* Au2 K2 Te4 Zr1 in #5: WC (remark: doubtful: it includes the strain energy of another functional's geometry) energy per atom referenced to the C222-ordered phase with 100% unlike pairs 109.7 meV atom⁻¹